DFT results

GGA-PBEsol run on cubic HfFeIrGa(110) surface [F-43m, cubic], 4.3 Å film finished: net magnetic moment μ = 0.3 μB per atom
r2SCANh run on Tl2MnBr6 [Fm-3m] finished: net magnetic moment μ = 0.3 μB per atom
r²SCAN run on trigonal NiPt [P3m1, trigonal] finished: net magnetic moment μ = 0.6 μB per atom; vs observed: NiPt (disordered, Fm-3m): saturation moment per atom = 0.25 μB (disordered, vibrating sample magnetometer)
BEEF-vdW run on tetragonal Ti5Co3Al2(101) surface [P4/mmm, tetragonal], 11.3 Å film finished: net magnetic moment μ = 0.2 μB per atom
GGA-PBEsol run on orthorhombic Fe5Pt4Ni(110) surface [Pmmm, orthorhombic], 6.5 Å film finished: net magnetic moment μ = 1.7 μB per atom
GAM run on monoclinic VTaO4(010) surface [P21/c, monoclinic], 4.7 Å film finished: net magnetic moment μ = 0.3 μB per atom
GGA-PBEsol run on tetragonal LaUAs2 [P4/mmm, tetragonal] finished: net magnetic moment μ = 0.6 μB per atom
r²SCAN run on tetragonal Hf5ScMn2Ru4 [I4/mmm, tetragonal] finished: net magnetic moment μ = 0.1 μB per atom
r2SCAN+rVV10 run on rhombohedral CrSb3S8 [R-3m, rhombohedral], sheet, 1 layer finished: net magnetic moment μ = 0.2 μB per atom
r2SCAN+rVV10 run on CrCo3Te4Br4 [P1] (remark: doubtful) finished: net magnetic moment μ = 0.2 μB per atom
GGA-PBEsol run on SmSeO3Cl [Pnma] finished: net magnetic moment μ = 0.8 μB per atom
GGA-PBEsol run on rhombohedral Co4NiCu2(11-20) surface [R-3m, rhombohedral], 4.9 Å film finished: net magnetic moment μ = 1.0 μB per atom
GAM run on monoclinic Hf2VSnSe8 [P2/m, monoclinic], sheet, 2 layers (remark: not the ground state) finished: net magnetic moment μ = 0.0 μB per atom
HSE12 run on rhombohedral Cr2GaC [R-3m, rhombohedral] finished: net magnetic moment μ = 1.3 μB per atom
GGA-PBEsol run on rhombohedral Fe4CoAl2(0001) surface [R-3m, rhombohedral], 17.3 Å film finished: net magnetic moment μ = 1.1 μB per atom
r²SCAN run on orthorhombic TbIr2B2 [Fddd, orthorhombic] finished: net magnetic moment μ = 1.2 μB per atom
r²SCAN run on orthorhombic La3IrO7 [Cmcm, orthorhombic] finished: net magnetic moment μ = 0.2 μB per atom
GGA-PBEsol run on monoclinic Mn3Fe3Sn2 [Pm, monoclinic] finished: net magnetic moment μ = 1.4 μB per atom
HISS run on cubic TaMn(110) surface [Pm-3m, cubic], 8.6 Å film finished: net magnetic moment μ = 0.5 μB per atom
r²SCAN run on CdCo2F6 [P-31m], (10-10) surface, 4.5 Å film finished: net magnetic moment μ = 0.7 μB per atom
HSE run on trigonal Fe2Ni7 [P-31m, trigonal] (remark: doubtful: the cells may be in different spin or electronic states, so their differences needn't come from the stated change) finished: net magnetic moment μ = 1.4 μB per atom
rMS-RPBEl run on Cs2IrCl4Br2 [I4/mmm] finished: net magnetic moment μ = 0.1 μB per atom
PBEsol+SOC run on tetragonal KMnCl3 [P4/mbm, tetragonal] (remark: not the ground state) finished: net magnetic moment μ = 1.0 μB per atom
TM run on triclinic Cd2CuP2O8(001) surface [P-1, triclinic], 6.5 Å film finished: net magnetic moment μ = 0.1 μB per atom
HSEsol run on PuOBr [P4/nmm], (100) surface, 8.1 Å film finished: net magnetic moment μ = 1.7 μB per atom
HSE run on tetragonal EuAu2Ge2(100) surface [I4/mmm, tetragonal], 8.8 Å film finished: net magnetic moment μ = 1.4 μB per atom
WC run on tetragonal VOF(001) surface [P41212, tetragonal], 6.1 Å film finished: net magnetic moment μ = 0.7 μB per atom
AM05 run on tetragonal MgMnPd6(100) surface [I4mm, tetragonal], 7.8 Å film finished: net magnetic moment μ = 0.6 μB per atom
r²SCAN run on orthorhombic VNiSi(010) surface [Pnma, orthorhombic], 5.3 Å film (remark: doubtful) finished: net magnetic moment μ = 0.5 μB per atom
r²SCAN run on tetragonal CeCoSb2 [P4/nmm, tetragonal] (remark: doubtful) finished: net magnetic moment μ = 0.1 μB per atom
HSE run on rhombohedral Pd5Ni(10-10) surface [R32, rhombohedral], 8.1 Å film finished: net magnetic moment μ = 0.5 μB per atom
r²SCAN run on rhombohedral ScInMnMoO6 [R3, rhombohedral] finished: net magnetic moment μ = 0.7 μB per atom